Computed values

r2SCAN+D4 gives sodium aurate (NaAuO2) in Cmcm a heat of formation of -0.9 eV atom⁻¹.
DFT-r2SCAN gives the Ru-Co-Ni compound Ru2Co5Ni3 in P3m1 (remark: doubtful) a heat of formation of 0.1 eV atom⁻¹.
PET-OMat-S (machine-learned potential) predicts that Ni6AuAg3In2 in P3m1 has a heat of formation of 0.1 eV atom⁻¹.
r2SCAN+D3(BJ)-ATM predicts that SrIn2O4 in Fd-3m has a heat of formation of -2.2 eV atom⁻¹.
r2SCAN+rVV10 predicts that WTe2 in Pmn21 has a heat of formation of -0.1 eV atom⁻¹. When it is measured, the formation enthalpy is -38 kJ/mol (single crystal, 298.15 K, fluorine combustion calorimetry).
DFT-HSE06 gives LaCu2Zn4 in I4/mmm (remark: doubtful: it includes the strain energy of another functional's geometry) a heat of formation of -0.2 eV atom⁻¹.
r2SCAN+D3(BJ) predicts that the copper rhodium fluoride CuRhF6 in P-31c has a heat of formation of -1.8 eV atom⁻¹.
vdW-DF-cx gives Cd3Hg4STe6 in Cm (remark: doubtful: it includes the strain energy of another functional's geometry) a heat of formation of -0.2 eV atom⁻¹.
DFT-PBEsol predicts that the hafnium molybdenum silicide Hf2Mo3Si4 in P21/c has a heat of formation of -0.7 eV atom⁻¹.
PBEsol+D3(BJ) gives Na3GaH6 in Fm-3m a heat of formation of -0.1 eV atom⁻¹.
BEEF-vdW gives the molybdenum tungsten nickel phosphide MoW2Ni3P3 in Amm2 a heat of formation of -0.4 eV atom⁻¹.
BEEF-vdW predicts that the Ta-Re-W compound Ta2Re4W in C2/m (remark: doubtful: it includes the strain energy of another functional's geometry) has a heat of formation of -0.1 eV atom⁻¹.